Computed values

product complex of the gas-phase abstraction Ru(cod)(CO)3 + O → Ru(cyclo[CH2CH2CHCHCH2CHCHCH])(CO)3 + OH, triplet; cod: 1,5-cyclooctadiene
functional: r2SCAN-D4//ωB97X-D3(BJ)
remark: not checked against measurements
298 K enthalpy referenced to the isolated reactants: -239.1 kJ/mol

reactant-side minimum of the gas-phase protolysis Ni(acetylacetonate)2 + HN(CH$_{3}$)$_{2}$ → Ni(N(CH$_{3}$)$_{2}$)(acetylacetonate) + acetylacetone, triplet; Hacac: acetylacetone (enol), acac: acetylacetonate
functional: ωB97M-V//ωB97X-D3(BJ) (ωB97X-V for some structures)
remark: not checked against measurements; a ground state's spin is unsure
298 K enthalpy referenced to the isolated reactants: -97.4 kJ/mol

gas-phase AlCl3 + GeH2 → Al(GeH2Cl)Cl2 insertion intermediate, S = 0, new bonds formed and old bonds not yet broken
functional: PBE0-D3(BJ)//ωB97X-D3(BJ)
remark: not checked against measurements
298 K enthalpy referenced to the isolated reactants: -134.4 kJ/mol

the reactant complex of the gas-phase protolysis MoI4 + HN(CH3)2 → Mo(N(CH3)2)I3 + HI, triplet
functional: PW6B95-D3(BJ)//ωB97X-D3(BJ)
remark: not checked against measurements
298 K enthalpy referenced to the isolated reactants: -93.1 kJ/mol